DFT results

[r2SCAN meta-GGA] beta-Si3N4 (P6_3/m, hexagonal), Ti(i) center, total magnetic moment 3 μB for q = +1 and 2 μB for q = 0 (remark: one charge is never the lowest (negative U); such values missed their lab check): ΔE_rel at q = +1, initial geometry q = 0 = 0.63 eV, mean number of phonons emitted (Huang–Rhys factor) on relaxing in charge state +1 from the charge 0 geometry = 9.4, effective harmonic phonon energy of the q = +1 potential energy curve in the +1/0 configuration coordinate diagram = 55 meV, ΔE_rel at q = 0, initial geometry q = +1 = 0.49 eV, mean number of phonons emitted (Huang–Rhys factor) on relaxing in charge state 0 from the charge +1 geometry = 7.6, effective harmonic phonon energy of the q = 0 potential energy curve in the +1/0 configuration coordinate diagram = 48 meV
[RPBE at r2SCAN's lattice] monoclinic HfO2 (P2_1/c, monoclinic), Sn(Hf)–N(i) center, charge -1, at a 3-fold site of O, C1 symmetry, local vibrational mode: the only one, mainly a stretch of O-N (remark: its lab check passed, but had no case like this): wave number within the harmonic approximation = 958 1/cm
[TASK] HfO2 on SiO2 on Si(110), Si dangling bond (backed by three Si, a centre of the Pb family) near the interface, 0.9 Å beneath the top (110) surface of Si in contact with SiO2, interface 1 (remark: one site in one model; shallow levels aren't counted): stable charge state at the Si VBM = 1 e, equilibrium charge state at E_F = E_C in Si = 0.00 e
[optB88-vdW//r2SCAN+rVV10] OH-passivated 4H-SiC(0001) (one Si–OH bond per topmost Si), reaction O-H* + MoF6 → O-MoF5* + HF, A = 0.98 nm² per cell (remark: r2SCAN+rVV10 missed its lab check on barriers; a higher saddle may lie on the way; an electron probably moves on adsorption; on the hexagonally stacked one of this polytype's two terraces): energy barrier with respect to the adsorbed state = 0.33 eV
[HSE06 hybrid DFT] zincblende BP, C(i) center: nearest-neighbour distance d_NN of C (neighbour: B), charge +1 = 1.44 Å, nearest-neighbour distance d_NN of C (neighbour: B), charge -1 = 1.54 Å
[B2GP-PLYP-D3(BJ)//ωB97X-D3(BJ)] gas-phase dissociative ionization e⁻ + SnH2(py) → SnH(py) + H⁺ + 2 e⁻, py: pyridine (remark: not checked against measurements): 0 K thermochemical threshold energy = 16.20 eV
[r2SCAN+rVV10] amorphous Al2O3, reaction Al-O + HBr → Al-Br + H-O of one molecule with one Al-O bond, at one 1.88 Å bond picked for a low transition state, with the attacked Al bonded to 5 O, and the leaving O to 3 Al at angles of 94° and 131° to the bond (remark: this method missed its lab check on reaction energies; a learned potential made the glass; other bonds change too; the search is unsure in glasses with a metal; the molecule falls apart with no barrier; the attacked bond doesn't fully break): change in Gibbs free energy on reaction at 1 bar per gaseous species and 25 °C = 0.54 eV, change in Gibbs free energy on reaction at 1 bar per gaseous species and 400 °C = 1.14 eV, change in Gibbs free energy on reaction at 1 bar per gaseous species and 900 °C = 1.92 eV
[PBE0-D3(BJ)] gaseous SiCl3(acac), acac: acetylacetonato: permanent electric dipole moment = 8.14 D, HOMO level = -7.68 eV, calculated HOMO-LUMO separation = 5.03 eV, vibrational zero-point energy = 314.2 kJ/mol, standard molar entropy at 298 K = 482 J/(mol K), harmonic vibrational frequency of the most intense IR band = 1597 1/cm